{"compound": "SnS-structured monolayer PbGeSSe with Ge and S uppermost and Pb and Se lowermost", "system": "in a form that is relaxed from a start with the two planes slid opposite ways, and the metals close together between the chalcogens, on the polar form's lattice", "method": "r2SCAN", "remark": "not checked against measurements", "energy relative to the polar phase [meV per 4-atom cell]": 196.57}